Calculated properties

formula & symmetry & theory & result & expt. \\
\hline
ordered Sn$_{0.5}$Ge$_{0.5}$O & P4/nmm, No. 129 & HSE06 & calculated minimum direct energy gap 1.401 eV & - \\
β1-potassium hexafluorouranate(IV) & - & PBEsol & elastic stiffness constant C$_{44}$ 15.94 GPa; ν$_H$ 0.311; longitudinal wave velocity of the polycrystalline aggregate 3.833 km/s; polycrystalline transverse sound velocity 2.006 km/s; θ$_D$^el 269.8 K & - \\
ST12 silicon & - & SCC-DFTB (tight binding) & calculated band gap E$_g$ 1.76 eV & Si (crystalline, Fd-3m): band gap 1.1 eV \\
Bi$_4$In$_2$CuPd & P3m1, No. 156 & r2SCAN & mass per unit volume 9.615 g/cm3; ⟨d$_{NN}$⟩ 2.877 Å; length of lattice vector a 4.499 Å; lattice parameter c 12.17 Å; average distance from the Pd site to its 8 nearest neighbors 2.863 Å & - \\